DFT results

## gaseous AlMe2(OH2), name: aquadimethylaluminium
binary-encounter-Bethe (BEB) theory on Hartree-Fock orbitals with an ωB97M-V threshold results
remark: not checked against measurements
total electron-impact ionization cross section at 50 eV: 12.2 Å²
total electron-impact ionization cross section at 70 eV: 12.4 Å²
total electron-impact ionization cross section at 100 eV: 11.8 Å²
total electron-impact ionization cross section at 200 eV: 9.01 Å²
total electron-impact ionization cross section at 500 eV: 5.17 Å²
total electron-impact ionization cross section at 1000 eV: 3.11 Å²

## amorphous InGaZnO4 of low density (5.53 g/cm³), O atom (bonded to 2 Ga; 2.30 Å from the defect) at an O vacancy holding two H (charge +2; as one H on metal and a hydroxyl; the missing O was bonded to 2 In and 2 Zn; nearest metals In at 1.9 Å, In at 2.1 Å, Zn at 2.4 Å, Zn at 3.1 Å and Ga at 3.6 Å)
HSE06 on r²SCAN geometries results
remark: such values missed their lab check; a learned potential made the glass
¹⁷O C_Q: -6.22 MHz

## gaseous B(O)H, name: hydridooxoboron
ωB97X-D3(BJ) results
harmonic wave number ν̃ of vibration 1 of 4 in order of increasing energy: 789 cm^-1
harmonic wave number ν̃ of vibration 2 of 4 in order of increasing energy: 790 cm^-1
harmonic wave number ν̃ of vibration 3 of 4 in order of increasing energy: 1886 cm^-1
harmonic wave number ν̃ of vibration 4 of 4 in order of increasing energy: 2899 cm^-1

## pair of neutral Al and S atoms in vacuum, lowest electronic state found, relative to the separated-atom limit
scalar-relativistic LDA results
remark: not checked against measurements
interatomic potential energy U(r) at r = 0.4 Å: 1011.2 eV
interatomic potential energy U(r) at r = 0.45 Å: 764.0 eV
interatomic potential energy U(r) at r = 0.5 Å: 562.6 eV
interatomic potential energy U(r) at r = 0.6 Å: 317.0 eV
interatomic potential energy U(r) at r = 0.7 Å: 190.3 eV
interatomic potential energy U(r) at r = 0.8 Å: 120.8 eV

## rhombohedral Ni12YB6 in R-3m, r²SCAN geometry
LAK + Boltzmann transport with a constant relaxation time results
remark: the same calculation in r2SCAN missed its lab check on Hall coefficients for a constant mean free path
weak-field ordinary Hall coefficient at 295 K with the magnetic field along the a axis: -0.906 ×10⁻¹⁰ m³/C
ordinary Hall coefficient R_0 in the low-field limit (T = 295 K, H ∥ c, negative for electrons): 1.55 ×10⁻¹⁰ m³/C
direction-averaged ordinary low-field Hall coefficient R_H at 295 K (negative for electrons): -0.089 ×10⁻¹⁰ m³/C

## non-crystalline In–Ga–Zn oxide with [In]:[Ga]:[Zn] = 1:1:4, O atom (of a hydroxyl; neighbours Ga at 1.92 Å (which has 4 O), Zn at 2.09 Å (4 O), Zn at 2.14 Å (4 O); H at 1.004 Å; 1.0 Å from the defect) at interstitial H (charge +1; as a hydroxyl; nearest metals Ga at 2.5 Å, Zn at 2.5 Å, Zn at 2.5 Å, Zn at 2.6 Å and Zn at 2.9 Å)
HSE06 ΔSCF on r²SCAN geometries results
remark: a learned potential made the glass; without the cell's charged background, about 0.2 eV higher per unit of positive charge
O 1s binding energy relative to the average for oxygen in the defect-free film: 2.13 eV

## aqueous conversion of [InF3(OH)(H2O)2]⁻ (octahedral, singlet) to [InF3(OH)]⁻ (tetrahedral, singlet), reaction balanced with liquid water
ωB97M-V/SMD//B3LYP-D4 with no outer waters results
remark: not checked against measurements
standard free energy change ΔG° at 25 °C: 7.6 kJ/mol

## amorphous In-Ga-Zn oxide (In:Ga:Zn = 2:1:2), O atom (bonded to 2 In and 2 Zn; 2.88 Å from the defect) at interstitial H (charge -1; as H on metal; nearest metals In at 1.8 Å, In at 2.0 Å, In at 3.0 Å, Ga at 3.0 Å and Zn at 3.2 Å)
HSE06 on r²SCAN geometries results
remark: such values missed their lab check; a learned potential made the glass; usually not the lowest form at this charge; the sign means little, as η is near 1
¹⁷O C_Q: 1.36 MHz

## non-crystalline In–Ga–Zn oxide with [In]:[Ga]:[Zn] = 2:1:1, O atom (bonded to 2 In, 1 Ga and 1 Zn at 1.88 to 2.17 Å), quenched sample no. 1, free of defects
r²SCAN results
remark: such values missed their lab check; a learned potential made the glass
¹⁷O C_Q: -3.56 MHz
η (EFG): 0.56

## elementary step Ru(CH2)* + * → Ru* + CH2* on Ru(0001)
rev-vdW-DF2 results
remark: this method puts whole depositions too far uphill
reaction energy for separately adsorbed reactants and products: -0.21 eV

## Au in Fm-3m, Mg on Au's site at the intrinsic stacking fault on (111)
PBEsol on rescaled r²SCAN geometries (VASP) results
remark: not checked against measurements
segregation energy at the site closest to the fault plane (negative = bound): -0.023 eV

## one Sr interstitial in carbon-doped oxide (SiCOH) with one in four bridges being CH2, q = +2, midgap Fermi level, mean over the most stable site in each supercell
DD-PBE0 on r²SCAN geometries results
remark: not checked against measurements; the glass is a bond-switching model
insertion energy relative to an isolated Sr atom: -3.35 eV

## La-substituted Al0.75Sc0.25N in the layered hexagonal phase, kept flat, with La at 8.33% cation-site occupancy, in-plane cell vectors of the wurtzite phase's (0001) plane scaled by 0% biaxial strain, one special quasi-random Al32Sc12La4N48 cell
HSE06 on r²SCAN+rVV10 geometries results
remark: this method missed its lab check
calculated electronic band gap (counting any defect levels): 2.54 eV

## wet-etch step in which aqueous F⁻ breaks the Ge-Si bond of the SiGe cluster model GeH(GeH3)(SiH3)-SiH3, 1 M etchant, +3 explicit H2O, direct reaction, no adduct formed
r²SCAN-D4/SMD//B3LYP-D4 results
remark: this method missed its lab check
relative Gibbs energy of the pre-reactive complex (25 °C, separated reactants as zero): 33.9 kJ/mol
Gibbs energy of the first intermediate relative to the separated reactants (with the bond broken and a new group on the center, 25 °C): 171.8 kJ/mol
relative Gibbs energy ΔG of INT2 (bond cleaved, incoming group bound to the central atom, 25 °C, separated reactants as zero): 174.6 kJ/mol
G(TS3, H transfer) − G(isolated reactants) at 25 °C: 169.6 kJ/mol
ΔG of the product complex vs. separated reactants (25 °C): 68.5 kJ/mol

## the reaction NBN* → BN* + N* on Ir(111)
r²SCAN+rVV10//rev-vdW-DF2 results
remark: not checked against measurements
reaction energy for separately adsorbed reactants and products: -0.64 eV

## (111)-oriented CoSi2 with a bare surface ending in the atomic planes Si, Co, Si, C atom (in C8H21N2Si; bonded to 3 H and C; one of 6 alike) of reacted SiH2(NHtBu)2 (split into C8H21N2Si (on Co and Si) and H (on Co and Si)), adsorbed at an areal density of 0.91/nm²
RPBE ΔSCF on r²SCAN+rVV10 geometries results
remark: its lab check passed, but had no case like this; other products may be lower
C 1s XPS peak position on a Fermi-referenced binding-energy scale calibrated with one measured line: 284.75 eV